DFT results

C substituting for one Rh atom in the first layer of the Rh(100) surface, C moves off-site on relaxation / RPBE on rescaled rev-vdW-DF2 geometries (remark: the same calculation in rev-vdW-DF2 missed its lab check on pure metals) / substitution energy (C taken from gaseous CH4 minus 2 H2, Rh returned to solid Rh): 1.79 eV / segregation energy (from the like site 3.7 Å deep, negative if this site is favored): -1.83 eV